graphite (carbon) (P6₃/mmc), shear strain of +1.2% between the [112̄0] and [0001] directions by DFT-LDA => lowest ω_opt(Γ) (< 0 if imaginary) 45.08 1/cm
CoMgMnNi (F4̄3m) by PET-OMat-S (machine-learned potential) => lowest ω_opt(Γ) (< 0 if imaginary) 194.1 1/cm
B19 WIr (Pmma), -2.25% biaxial strain in the (010) plane, other dimensions held by GGA-PBEsol => lowest ω_opt(Γ) (< 0 if imaginary) 114.7 1/cm
BeZn3S4 (R3m), +0.8% uniaxial strain along [1-100] by r2SCAN meta-GGA => lowest ω_opt(Γ) (< 0 if imaginary) 60.68 1/cm, ε_∞ (isotropic average) 5.295, directionally averaged long-wavelength refractive index 2.301
LiO2Cl (Cmcm), at 2 GPa by rVV10 => lowest ω_opt(Γ) (< 0 if imaginary) 55.02 1/cm
Pt2Si (I4/mmm), +1.2% biaxial strain in the (100) plane by r2SCAN meta-GGA => lowest ω_opt(Γ) (< 0 if imaginary) 128.7 1/cm
mercurous fluoride (HgF) (I4/mmm) by r2SCAN+rVV10 => lowest ω_opt(Γ) (< 0 if imaginary) 44.44 1/cm
HfMgN₄Sc₂ (P2/m), uniaxial strain ∥ [100]: +3% by r2SCAN meta-GGA => lowest ω_opt(Γ) (< 0 if imaginary) 104.9 1/cm
B₂TaTi (Amm2) by HSE06 hybrid DFT => lowest ω_opt(Γ) (< 0 if imaginary) 263.2 1/cm
AlIn₄P₃Sb₂ (Imm2), at p = 4 GPa by SevenNet-0 (machine-learned potential) => lowest ω_opt(Γ) (< 0 if imaginary) 30.54 1/cm
D1a Ni₄W, uniaxial strain ∥ [110]: -1.2% by r2SCAN meta-GGA => lowest ω_opt(Γ) (< 0 if imaginary) 179.9 1/cm
Al2S3 (R-3) by GGA-PBEsol => lowest ω_opt(Γ) (< 0 if imaginary) 161.9 1/cm, κ_L along the c axis at 300 K 5.670 W/m-K
Al₃InS₄ (P6₃mc) by r2SCAN+D3(BJ) => lowest ω_opt(Γ) (< 0 if imaginary) 14.75 1/cm
In₂N (R3̄m) by rVV10 => lowest ω_opt(Γ) (< 0 if imaginary) 31.24 1/cm
Al₂CuNi (P4/mmm) by HSE06 hybrid DFT => lowest ω_opt(Γ) (< 0 if imaginary) 95.17 1/cm
Au₂GeS₄Zn (I4̄2m) by GGA-PBEsol => lowest ω_opt(Γ) (< 0 if imaginary) -40.12 1/cm